We ran r2SCAN+rVV10 on BiCuO2 (space group P21/m) and found that its highest phonon frequency is 689 cm-1, its highest longitudinal phonon frequency at gamma is 688 cm-1, its mean phonon frequency is 269 cm-1, its Debye temperature of the mean phonon frequency is 516 K, its widest phonon gap is 60 cm-1 and its zero point energy is 50.0 meV/atom. We ran DFT-r2SCAN on BeGeAs2 (space group I-42d) and found that its band edge's slope at 300 K (valence edge at a fixed lattice) is 0.12 meV/K, its band edge's zero point shift (valence edge at a fixed lattice) is 26 meV and its band edge's shift at 300 K (valence edge at a fixed lattice) is 48 meV. We ran DFT-r2SCAN on InNiNb (space group F-43m) (at 600 K) and found that its median free path (heat carriers) is 26 nm, its median speed (heat carriers) is 2.9 km/s and its median lifetime (heat carriers) is 6.5 ps. When Ba5Sb3F (space group I4/mcm) is calculated with HSE06 + spin-orbit coupling, the undoped Seebeck coefficient (600 K) is -46 μV/K and the undoped Seebeck coefficient (900 K) is -48 μV/K. When GaNiTa (space group F-43m) is calculated with DFT-r2SCAN, the volume is 15 Å³ per atom. We ran DFT-r2SCAN on SrBiO5N (space group Cm) (remark: signs depend on the cell's orientation) and found that its second-harmonic coefficient (d11) is -3.85 pm/V, its second-harmonic coefficient (d32) is 2.43 pm/V, its second-harmonic coefficient (d12) is -2.38 pm/V, its second-harmonic coefficient (d33) is 0.56 pm/V, its second-harmonic coefficient (d31) is 0.32 pm/V and its second-harmonic coefficient (d13) is 0.25 pm/V. We ran DFT-r2SCAN on Lu6IrO12 (space group R-3) and found that its mean linear thermal expansion at 300 K is 7.8 ppm/K, its mean linear thermal expansion from 300 to 1000 K is 8.9 ppm/K, its fully quasi harmonic thermal expansion at 300 K is 8.1 ppm/K, its mean Gruneisen parameter at 300 K is 1.46, its thermal pressure at 300 K is 3.8 MPa/K and its zero point swelling is 0.61 % of volume. We ran r2SCAN+U on BaFe(AsO4)2 (space group C2/m) (remark: without LO-TO splitting) and found that its highest zone-center phonon is 888 cm⁻¹. We ran DFT-r2SCAN on BaPdSn3 (space group I4mm) and found that its highest mode slope is 6.0 cm-1/GPa, its highest mode Gruneisen parameter is 2.30, its least Gruneisen parameter of modes from 50 cm-1 is 0.8 and its bulk modulus is 61 GPa. When barium aluminum sulfide (space group P4/nbm) is calculated with r2SCAN+rVV10, the highest phonon frequency is 525 cm-1, the highest longitudinal phonon frequency at gamma is 525 cm-1, the mean phonon frequency is 249 cm-1, the Debye temperature of the mean phonon frequency is 477 K, the widest phonon gap is 31 cm-1 and the zero point energy is 46.3 meV/atom. When trilithium arsenate (space group Pmn2_1) is calculated with DFT-r2SCAN, the strongest Raman line is 809 cm-1, the strongest Raman line percent of area is 35, the strongest Raman line efficiency is 72 ×10⁻⁹ per cm per sr, the total Raman efficiency is 200 ×10⁻⁹ per cm per sr and the mean electronic permittivity is 2.66. We ran DFT-r2SCAN on tetragonal sodium tetrathiophosphate (space group P-42_1c) and found that its largest longitudinal e is 0.38 C/m², its size of hydrostatic d is 0.0 pC/N and its largest thickness coupling k2 is 5.0 %. When CeLa3Na4S8 (space group R-3m) (at 600 K) is calculated with r2SCAN+rVV10, the frequency below which heat is carried in 100 nm grains (50%) is 66 cm-1 and the frequency below which heat is carried in 100 nm grains (90%) is 109 cm-1. When electrons in the conduction band of SnHgCu2Se4 (space group Pmn2_1) is calculated with r2SCAN + spin-orbit coupling (remark: The undoped crystal's own electrons and holes change the coefficient by 10 μV/K or more up to 10¹⁸ per cm³ at 300 K, up to 10¹⁹ at 600 K and up to 10¹⁹ at 900 K, and the second set's often at heavier doping and lower temperature too. Those values hang on the gap, and on giving electrons and holes the same relaxation time. r2SCAN can close a real gap), the highest power factor over relaxation time (with a coefficient of at least 100 microvolt per K, 900 K) is 12 ×10¹⁰ W/(m K² s). We ran DFT-r2SCAN on ZnMgS2 (space group R3m) (remark: signs depend on the cell's orientation) and found that its ions' part of the Pockels coefficient (r22) is -0.15 pm/V, its ions' part of the Pockels coefficient (r33) is -0.03 pm/V, its ions' part of the Pockels coefficient (r13) is -0.09 pm/V and its ions' part of the Pockels coefficient (r51) is 0.09 pm/V. We ran DFT-r2SCAN on ScAuBa2O6 (space group Fm-3m) (at 300 K) and found that its lattice thermal conductivity is 7.1 W/(m K), its isotopically pure lattice thermal conductivity is 7.1 W/(m K), its lattice thermal conductivity in 100 nm grains is 4.6 W/(m K), its lattice thermal diffusivity is 2.9 mm²/s, its isochoric heat capacity is 2.48 MJ/(m³ K) and its heat capacity weighted anharmonic linewidth percent of frequency is 1.8.